Calculated properties

formula	method	remark	result
interstitial H in non-crystalline SnO₂	DD-PBE0	a learned potential made the glass; not checked against measurements; some of its traps are shallow in r2SCAN, and may ionise in a larger cell	spread (σ) between samples of the ε(+1/-1) level, each charge at its own most stable site 0.14 eV
interstitial H in amorphous Sn-Zn oxide (Sn:Zn = 1:2)	HISS	a learned potential made the glass; not checked against measurements	between-sample standard deviation of the +1/-1 thermodynamic transition level, with each charge state at its energetically most favorable site and the -1 state restricted to the hydride 0.08 eV